Simulation summary

[DFT-PBEsol] MnAlPb (P4/nmm): V/N = 18.1 Å3/atom